Computed values

NbP2 [C2/m] was studied in DFT-PBEsol, where its energy of formation equals -0.80 eV/atom.
Within DFT-PBE, PbSi2Ge3 [Imm2] is found to have a density of states within about 0.2 eV of the Fermi level of 0.067 states/eV per atom.
Gold replacing silver in B11 TiAg (1 in 16) was studied in DFT-PBEsol, where its lattice constant a equals 2.879 Å, its lattice constant c equals 8.004 Å, its mean distance from the doped site to its 12 nearest neighbours equals 2.881 Å and its change in volume per atom equals -0.025 %.
Within DFT-PBE, a neutral cadmium vacancy (site 1 of 2) in MgCd2Zn3O6 [Cm] (36-atom cell) is found to have a calculated widest gap near the Fermi level of 0.703 eV and a calculated gap between filled and empty levels of 0.000 eV.
Within DFT-PBE, tellurium replacing bromine in AuBr [Fddd] (under +2% of biaxial strain in the (110) plane, 1 in 16) is found to have a net spin moment of the cell of 1 μB and a largest spin moment on one atom of 0.279 μB.
Within WC, a neutral Cd interstitial in Cd2SSe [P3m1] (36-atom cell, from the pure elements) (remark: doubtful: it includes the strain energy of another functional's geometry) is found to have a defect formation energy of 1.97 eV.
VCoNiSi3 [R3m] was studied in MACE-MPA-0 (machine-learned potential), where its elastic constant C44 equals 62.26 GPa.
a (0001)-oriented MnFe2Ni9 surface [P-3m1] (12.1 Å film) was studied in DFT-PBEsol, where its density of states within about 0.2 eV of the Fermi level equals 0.869 states/eV per atom, its spin polarisation near the Fermi level equals -48.96 % and its largest spin moment on one atom equals 3.022 μB.
A neutral Ge vacancy (site 3 of 4) in Sn3SiGe4 [P3m1] (32-atom cell) was studied in DFT-PBEsol, where its mean outward shift of the defect site's first shell of neighbours equals -0.531 Å and its largest shift of a host atom equals 2.215 Å.
Within DFT-PBE, a (11-20)-oriented Pb3S2Se surface [P-3m1] (8.6 Å film) is found to have an electron affinity of 3.37 eV.
Within DFT (LDA), a (100)-oriented Ba2Sb surface [I4/mmm] (7.9 Å film) is found to have a density of states within about 0.2 eV of the Fermi level of 0.626 states/eV per atom.
CsAuO [I4/mmm] was studied in PBE+D3(BJ), where its energy of formation equals -0.90 eV/atom.
Within DFT-PBEsol, neutral hydrogen in an interstitial position in stishovite (SiO2) [P42/mnm] (24-atom cell) is found to have a largest shift of a host atom of 0.204 Å.
Within revTPSS, a neutral phosphorus vacancy (site 4 of 4) in Al6P4AsSb [Cm] (36-atom cell, from the pure elements) (remark: doubtful: it includes the strain energy of another functional's geometry) is found to have a defect formation energy of 4.27 eV.
Within DFT-PBEsol, a (110)-oriented ZrTiGe2Si2 surface [F222] (6.5 Å film) is found to have a density of states within about 0.2 eV of the Fermi level of 0.500 states/eV per atom.
Within PET-OMat-S+D3(BJ) (machine-learned potential), a sheet of 3R-ZrCl2 [R3m] (1 layer) is found to have a cleavage energy of 0.31 J/m2.